Calculated properties

r2SCAN+rVV10 gives C9H23N3Si (P-1) a VB1–VB2 splitting of 0.12 eV.